Calculated properties

According to HSE06, the Si-Ti pair (SiN–TiSi) in β-Si3N4 (P63/m, No. 176) (charge +2, spin 3/2, on the N site with 3 Si at a mean 1.74 Å, about Cs symmetry, nucleus: Si with 4 N at 1.72 to 1.79 Å, 3.5 Å from the atom with the most spin, mean of 2 alike) (remark: the ground state is unsure; the isotropic part lacks core polarization) has an isotropic part of the ²⁹Si hyperfine tensor of -5.46 MHz and a b(²⁹Si) (A∥ = a + 2b) of -0.48 MHz.
According to HSE06, Mo on Si's site in 4H-SiC (P63mc) (4H polytype, charge -1, spin 3/2, on the quasi-cubic site of Si, about Cs symmetry, nucleus: Si with 4 C at 1.84 to 1.90 Å, 3.09 Å from the atom with the most spin, mean of 2 alike) (remark: the isotropic part lacks core polarization) has an isotropic part of the ²⁹Si hyperfine tensor of -21.5 MHz and a b(²⁹Si) (A∥ = a + 2b) of -0.77 MHz.